DFT results

InB2Al3N6 [P1, no. 1] by DFT-PBE (remark: doubtful: the cells may differ in a second way, such as a distortion that only some of them made, so their differences needn't come from the stated change) -> hole mass (harmonic mean over directions) 1.678 m_e
ZnPO3 [R3, no. 146] by PBE+D3 (remark: doubtful) -> hole mass (harmonic mean over directions) 5.804 m_e
HfSiC2 [P3m1, no. 156] by DFT (LDA) -> hole mass (harmonic mean over directions) 0.783 m_e, shear modulus (Hill average) 63.93 GPa, Young's modulus (Hill average) 171.5 GPa, elastic constant C11 299.1 GPa, elastic constant C12 106.8 GPa
InGaAl4P6 [P3m1, no. 156] by DFT (LDA) -> hole mass (harmonic mean over directions) 0.360 m_e, shear modulus (Hill average) 46.87 GPa, Young's modulus (Hill average) 118.9 GPa, elastic constant C11 156.3 GPa, elastic constant C12 54.07 GPa, elastic constant C13 44.64 GPa
Sc6AlInN8 [Pm] by DFT (LDA) -> hole mass (harmonic mean over directions) 0.605 m_e
MgHf2O5 [Cmcm, no. 63] by DFT-r2SCAN (remark: doubtful) -> hole mass (harmonic mean over directions) 1.050 m_e
Sr2LaRuO6 [R-3, no. 148] by DFT-PBEsol (remark: doubtful: the gap is so narrow that the bands may be inverted) -> hole mass (harmonic mean over directions) 3.456 m_e
NaAgCl2 [P4/mmm] by DFT-PBEsol -> hole mass (harmonic mean over directions) 0.651 m_e
MgGeSi2O6 [R3, no. 146] by rev-vdW-DF2 -> hole mass (harmonic mean over directions) 1.270 m_e
Sc3GaBAl3N8 [Pm] by DFT-PBEsol -> hole mass (harmonic mean over directions) 1.575 m_e
CdZnCl2Br2 [Cm, no. 8] by r2SCAN+D3(BJ) -> hole mass (harmonic mean over directions) 1.112 m_e
HgInGaSe4 [C2, no. 5] by DFT-PBE -> hole mass (harmonic mean over directions) 0.263 m_e